BEEF-vdW gives HfCdF₆ (#147) (remark: doubtful: it includes the strain energy of another functional's geometry) a ΔE relative to the R3̄ configuration of 147.7 meV per atom. DFT-LDA gives ZnRhF6 (P3) (remark: doubtful: it includes the strain energy of another functional's geometry) a ΔE relative to the R3̄ configuration of 48.04 meV per atom. HISS gives CdLa2MnO6 (R3) (R3 order with 57% unlike pairs) (remark: doubtful: it includes the strain energy of another functional's geometry) a ΔE relative to the R3̄ configuration of 72.86 meV per atom. LAK gives Hf₆NO (#147) (remark: doubtful: it includes the strain energy of another functional's geometry) a ΔE relative to the R3̄ configuration of 4.649 meV per atom.